Computed values

- rhombohedral BaTiO3 (R3m), vanadium (V, which isn't a vacancy) on Ti's site: HSE06 distance from the V atom to its nearest neighbour, O (charge -2) 2.11 Å, displacement of the V atom from the lattice site (charge -2) 0.17 Å, distance from the V atom to its nearest neighbour, O (charge -3) 2.12 Å, displacement of the V atom from the lattice site (charge -3) 0.15 Å